crystal & system & functional & remark & result \\
\hline
e + ZrF4(NH3) → F + ZrF3(NH3)+ + 2e (dissociative ionization, gas phase) & - & PBE0-D3(BJ)//ωB97X-D3(BJ) & not checked against measurements & thermochemical onset at 0 K 12.58 eV \\
CH3 adsorbed on Ru(0001), with a quarter layer of O in hcp hollows (2×2) & coverage 0.99 per nm², intact & r²SCAN+rVV10 & - & q_ads (Bader, net) -0.24 e; Δφ upon adsorption -0.35 eV; absolute net spin population of the adsorbate from Hirshfeld analysis 0.00 μB \\
free-standing 2H-WSe2 monolayer with Fe at the Se site & - & r²SCAN+rVV10 & not checked against measurements & formation energy when neutral (from bcc Fe and solid Se) 4.06 eV \\
Sn-alloyed polar Pca2₁ HfO2 with Sn on 25% of cation sites & stress-free, one quasi-random Hf24Sn8O64 cell, single domain, axis 1 the long one and 3 along the polarization as counted from fluorite & PBEsol & not checked against measurements & piezoelectric strain coefficient d33 -6.2 pm/V; piezoelectric strain coefficient d31 -21.6 pm/V; piezoelectric strain coefficient d32 0.3 pm/V; piezoelectric strain coefficient d15 -11.8 pm/V; piezoelectric strain coefficient d24 2.5 pm/V; thin-film piezoelectric coefficient d33,f along c, substrate-clamped -7.58 pm/V \\